First-principles data

1. Sn2S3Se, two-dimensional structure: HSE03 electron affinity (EA) 5.12 eV